Simulation summary

compound & symmetry & method & ω$_{max}$(Γ) of the simulation cell [1/cm] \\
\hline
K$_{4}$SSe & R$\bar{3}$m & GGA-PBEsol & 182.5 \\
mercury arsenide HgAs$_{2}$ & Pna2$_{1}$ & r2SCAN meta-GGA & 259.8 \\
1T-ZrSe2 & P-3m1 & r2SCAN+D3(BJ) & 260.5 \\
PbFBr & P2$_{1}$/m & rVV10 & 329.0 \\